| crystal | system | functional | remark | solution energy (taking up rock-salt BaO and giving off monoclinic HfO2) [eV per Ba] | absolute change in vacuum-level offset upon doping [eV] |
|---|---|---|---|---|---|
| a free-standing (-111) film of 6 cation layers cut from monoclinic (P21/c) HfO2 | bare, doped with 1 Ba for Hf and 1 O vacancy per 44 Å² cell, dopants in the middle layers | PBEsol on r2SCAN+rVV10 geometries | not checked against measurements | 1.946 | 0.32 |